{"compound": "Ge4SSe3", "space_group": "R-3m, #166", "method": "PET-MAD-S 1.6 (machine-learned potential)", "enthalpy of formation [eV atom⁻¹]": -0.14}
{"compound": "CGe12Si3", "space_group": "P3m1, #156", "method": "PET-OMAD-S (machine-learned potential)", "enthalpy of formation [eV atom⁻¹]": 0.17}
{"compound": "MoAl2", "space_group": "P2/m", "method": "HSE", "remark": "doubtful: it includes the strain energy of another functional's geometry", "enthalpy of formation [eV atom⁻¹]": -0.09}
{"compound": "RbBr2", "space_group": "C2/m", "method": "GGA-PBEsol", "enthalpy of formation [eV atom⁻¹]": -1.35}
{"compound": "NbWCN", "space_group": "Amm2, #38", "method": "r2SCAN+SOC", "enthalpy of formation [eV atom⁻¹]": -0.66}
{"compound": "PbZn3TeSSe2", "space_group": "Cm, #8", "method": "MS2", "remark": "doubtful: it includes the strain energy of another functional's geometry", "enthalpy of formation [eV atom⁻¹]": -0.46}
{"compound": "Au2AgZn", "space_group": "P4mm", "method": "r2SCAN+SOC", "enthalpy of formation [eV atom⁻¹]": -0.09}
{"compound": "VFeCoGe", "space_group": "F-43m, #216", "method": "GGA-PBEsol", "enthalpy of formation [eV atom⁻¹]": -0.31}
{"compound": "Al3In2P4Sb", "space_group": "P1", "method": "PET-MAD-S 1.6 (machine-learned potential)", "enthalpy of formation [eV atom⁻¹]": -0.48}
{"compound": "Ba5SrZn2", "space_group": "I4/mmm, #139", "method": "GGA-PBEsol", "enthalpy of formation [eV atom⁻¹]": -0.07}
{"compound": "tungsten digermanide", "space_group": "I4/mmm, #139", "method": "DFT-LDA", "enthalpy of formation [eV atom⁻¹]": -0.04}
{"compound": "Hf2TaC3", "space_group": "P-3m1, #164", "method": "MS0", "enthalpy of formation [eV atom⁻¹]": -0.83}
{"compound": "YScAu2Ge2", "space_group": "P3m1, #156", "method": "SevenNet-l3i5 (machine-learned potential)", "enthalpy of formation [eV atom⁻¹]": -0.78}
{"compound": "BeCdGeO4", "space_group": "I-4, #82", "method": "MACE-MPA-0+D3(BJ) (machine-learned potential)", "enthalpy of formation [eV atom⁻¹]": -2.01}
{"compound": "magnesium indium selenide", "space_group": "I422, #97", "method": "optB88-vdW", "enthalpy of formation [eV atom⁻¹]": -0.51}
{"compound": "AlGa", "space_group": "Cm", "method": "GGA-PBEsol", "enthalpy of formation [eV atom⁻¹]": 0.16}
{"compound": "InGa4P2Bi3", "space_group": "R3m", "method": "LAK", "remark": "doubtful: it includes the strain energy of another functional's geometry", "enthalpy of formation [eV atom⁻¹]": -0.13}
{"compound": "Cs2SCl4Br2", "space_group": "I4/mmm, #139", "method": "WC", "remark": "doubtful: it includes the strain energy of another functional's geometry", "enthalpy of formation [eV atom⁻¹]": -1.10}
{"compound": "Mg3Hg2O5", "space_group": "Immm, #71", "method": "GGA-PBEsol", "enthalpy of formation [eV atom⁻¹]": -1.72}
{"compound": "TiW2C2", "space_group": "Immm, #71", "method": "GAM", "enthalpy of formation [eV atom⁻¹]": 0.12}
{"compound": "BaSr3Pt4Ni4", "space_group": "Pmm2, #25", "method": "GGA-PBEsol", "enthalpy of formation [eV atom⁻¹]": -0.45}
{"compound": "Cs4AuCl3", "space_group": "Pm-3m", "method": "r²SCAN", "enthalpy of formation [eV atom⁻¹]": -1.76}
{"compound": "Sc2HfN3", "space_group": "Immm, #71", "method": "GGA-PBEsol", "enthalpy of formation [eV atom⁻¹]": -2.09}
{"compound": "YFeB2O6", "space_group": "R-3, #148", "method": "r2SCAN+rVV10", "remark": "not the ground state", "enthalpy of formation [eV atom⁻¹]": -2.77}